Calculated properties

With r2SCAN on r2SCAN+rVV10 geometries, we obtain for one Cl2 molecule in carbon-bridged OSG (SiCOH) with bridging CH₂:O = 1:3 (model Si₃₂C₁₆O₄₈H₃₂) (remark: not checked against measurements; the glass is a bond-switching model; for the intact gas, which may also react with the glass; may be too low, as a cell with no path isn't counted; in some cells one of the path's saddles is unconfirmed, so the barrier may be too low) a median permeation activation energy E_P (2 cells, maximum along the most favorable pathway through the glass, measured from the free gas) of 2.76 eV and a median percolation barrier for diffusion through 2 glass cells, each measured from its deepest site of 2.91 eV.
With rev-vdW-DF2 on r2SCAN+rVV10 geometries, we obtain for one H2O molecule in densified amorphous SiO2 (remark: not checked against measurements; the glass is a bond-switching model; in some cells a lower path may be missing) a median permeation activation energy E_P (5 cells, maximum along the most favorable pathway through the glass, measured from the free gas) of 0.87 eV and a median percolation barrier for diffusion through 5 glass cells, each measured from its deepest site of 1.36 eV.
With r2SCAN+rVV10, we obtain for one Cl2 molecule in porous organosilicate glass (SiCOH) with a CH3:Si ratio of 2:3 (Si₂₇C₁₈O₄₅H₅₄ model) (at one cell's bottleneck, centred 2.9 Å from the nearest atom of the undisturbed glass, closest contact Cl to H 3.04 Å) (remark: not checked against measurements; the glass is a bond-switching model; for the intact gas, which may also react with the glass; what the saddle joins is unconfirmed; one of the path's saddles is unconfirmed, so the barrier may be too low; the top is approximate, as no saddle converged) a bottleneck energy of the easiest permeation path through the glass, relative to the permeant in vacuum of -0.27 eV, an E_a for diffusion (highest transition state on the easiest route through the glass vs. the most stable site) of 0.16 eV and a zero-point energy (ZPE) correction to the energy barrier for permeation of 0.01 eV.
With PBE0-D3(BJ) on r2SCAN+rVV10 geometries, we obtain for one NO molecule in amorphous SiOCN network in which 11% of the atoms are hydrogen (simulation cell Si₄₀O₄₀N₁₈C₁₀H₁₄) (at one cell's bottleneck, in a ring of 9 Si, 2 C, 4 N and 3 O atoms, centred 1.96 Å from the nearest atom of the undisturbed glass, closest contact N to H 2.33 Å) (remark: not checked against measurements; the glass is a bond-switching model; the search can miss sites where the gas takes an electron or reacts) a bottleneck energy of the easiest permeation path through the glass, relative to the permeant in vacuum of 0.82 eV and an E_a for diffusion (highest transition state on the easiest route through the glass vs. the most stable site) of 1.16 eV.
With PBE0-D3(BJ) on r2SCAN+rVV10 geometries, we obtain for one NO molecule in phosphosilicate glass (P/Si molar ratio 0.125, simulated as Si₃₂P₄O₇₄) (at one cell's bottleneck, in a ring of 9 Si, 1 P and 10 O atoms, centred 2.25 Å from the nearest atom of the undisturbed glass, closest contact N to O 2.37 Å) (remark: not checked against measurements; the glass is a bond-switching model; the search can miss sites where the gas takes an electron or reacts) a bottleneck energy of the easiest permeation path through the glass, relative to the permeant in vacuum of 0.69 eV and an E_a for diffusion (highest transition state on the easiest route through the glass vs. the most stable site) of 0.92 eV.
With r2SCAN on r2SCAN+rVV10 geometries, we obtain for one H2O molecule in a-SiCN:H (39 at.% H, Si₃₆N₂₂C₂₈H₅₄) (at one cell's bottleneck, centred 1.24 Å from the nearest atom of the undisturbed glass, closest contact H to N 1.76 Å) (remark: not checked against measurements; the glass is a bond-switching model; for the intact gas, which may also react with the glass) a bottleneck energy of the easiest permeation path through the glass, relative to the permeant in vacuum of 0.97 eV and an E_a for diffusion (highest transition state on the easiest route through the glass vs. the most stable site) of 1.53 eV.
Calculations on one Kr atom in organosilicate glass (SiCOH) with CH3/Si = 1/3 (Si₃₀C₁₀O₅₅H₃₀ model) (at one cell's bottleneck, centred 1.07 Å from the nearest atom of the undisturbed glass, closest contact Kr to H 2.66 Å) with PBE0-D3(BJ) on r2SCAN+rVV10 geometries (remark: not checked against measurements; the glass is a bond-switching model) yield a bottleneck energy of the easiest permeation path through the glass, relative to the permeant in vacuum of 0.55 eV and an E_a for diffusion (highest transition state on the easiest route through the glass vs. the most stable site) of 0.78 eV.
With PBE0-D3(BJ) on r2SCAN+rVV10 geometries, we obtain for one Ar atom in Si₃₆O₇₅H₆ model of amorphous SiO₂ with a 1:6 OH-to-Si ratio (at one cell's bottleneck, in a ring of 11 Si and 11 O atoms, centred 1.51 Å from the nearest atom of the undisturbed glass, closest contact Ar to H 2.49 Å) (remark: not checked against measurements; the glass is a bond-switching model) a bottleneck energy of the easiest permeation path through the glass, relative to the permeant in vacuum of 1.45 eV and an E_a for diffusion (highest transition state on the easiest route through the glass vs. the most stable site) of 1.63 eV.
With r2SCAN+rVV10, we obtain for one CO molecule in hydrogenated amorphous silicon carbide (a-SiC:H, 42 at.% H, Si₄₀C₄₄H₆₀ cell) (at one cell's bottleneck, in a ring of 9 Si and 9 C atoms, centred 1.53 Å from the nearest atom of the undisturbed glass, closest contact C to H 1.86 Å) (remark: not checked against measurements; the glass is a bond-switching model; for the intact gas, which may also react with the glass; a lower path may be missing) a bottleneck energy of the easiest permeation path through the glass, relative to the permeant in vacuum of 1.87 eV, an E_a for diffusion (highest transition state on the easiest route through the glass vs. the most stable site) of 1.90 eV and a zero-point energy (ZPE) correction to the energy barrier for permeation of 0.06 eV.
Calculations on one CO2 molecule in a-C:H with 36 at.% H (modeled as C₉₆H₅₄) with r2SCAN on r2SCAN+rVV10 geometries (remark: not checked against measurements; the glass is a bond-switching model; for the intact gas, which may also react with the glass) yield a median permeation activation energy E_P (5 cells, maximum along the most favorable pathway through the glass, measured from the free gas) of 2.25 eV and a median percolation barrier for diffusion through 5 glass cells, each measured from its deepest site of 1.84 eV.
With r2SCAN on r2SCAN+rVV10 geometries, we obtain for one He atom in amorphous Si-O-C network in which 9% of the atoms are C and none are H (model stoichiometry Si₄₂C₁₀O₆₄) (remark: not checked against measurements; the glass is a bond-switching model; in some cells the top is approximate, as no saddle converged) a median permeation activation energy E_P (5 cells, maximum along the most favorable pathway through the glass, measured from the free gas) of 0.16 eV and a median percolation barrier for diffusion through 5 glass cells, each measured from its deepest site of 0.16 eV.
With r2SCAN on r2SCAN+rVV10 geometries, we obtain for one NH3 molecule in trigonally bonded (sp²) a-BN (at one cell's bottleneck, in a ring of 9 B and 9 N atoms, centred 2.48 Å from the nearest atom of the undisturbed glass, closest contact H to N 1.96 Å) (remark: not checked against measurements; the glass is a bond-switching model; for the intact gas, which may also react with the glass; the barrier is only a lower bound for its path; one of the path's saddles is unconfirmed, so the barrier may be too low; a lower path may be missing) a bottleneck energy of the easiest permeation path through the glass, relative to the permeant in vacuum of 0.76 eV.
With rev-vdW-DF2 on r2SCAN+rVV10 geometries, we obtain for one triplet O2 molecule in amorphous HfSiO4 (remark: not checked against measurements; a learned potential made the glass; the search can miss sites where the gas takes an electron or reacts; in some cells the energy may include a settling of the glass) a median permeation activation energy E_P (5 cells, maximum along the most favorable pathway through the glass, measured from the free gas) of 1.50 eV and a median percolation barrier for diffusion through 5 glass cells, each measured from its deepest site of 1.53 eV.
With r2SCAN on r2SCAN+rVV10 geometries, we obtain for one Xe atom in borophosphosilicate glass with three B and two P to 14 Si (modelled as Si28B6P4O75) (at one cell's bottleneck, centred 1.57 Å from the nearest atom of the undisturbed glass, closest contact Xe to O 2.83 Å) (remark: not checked against measurements; the glass is a bond-switching model; a lower path may be missing) a bottleneck energy of the easiest permeation path through the glass, relative to the permeant in vacuum of 2.84 eV and an E_a for diffusion (highest transition state on the easiest route through the glass vs. the most stable site) of 2.47 eV.
With PBE0-D3(BJ) on r2SCAN+rVV10 geometries, we obtain for one Ne atom in FSG (SiOF) with 7 at.% F (modeled as Si₃₆F₈O₆₈) (at one cell's bottleneck, centred 2.44 Å from the nearest atom of the undisturbed glass, closest contact Ne to F 2.61 Å) (remark: not checked against measurements; the glass is a bond-switching model; the top is approximate, as no saddle converged) a bottleneck energy of the easiest permeation path through the glass, relative to the permeant in vacuum of 0.08 eV and an E_a for diffusion (highest transition state on the easiest route through the glass vs. the most stable site) of 0.16 eV.
Calculations on one He atom in amorphous phase of InGaZnO₄ (at one cell's bottleneck, in a ring of 3 Ga, 2 In, 1 Zn and 6 O atoms, centred 1.22 Å from the nearest atom of the undisturbed glass, closest contact He to O 2.02 Å) with PBE0-D3(BJ) on r2SCAN+rVV10 geometries (remark: not checked against measurements; a learned potential made the glass; bonds of the glass change) yield a bottleneck energy of the easiest permeation path through the glass, relative to the permeant in vacuum of 1.39 eV and an E_a for diffusion (highest transition state on the easiest route through the glass vs. the most stable site) of 1.32 eV.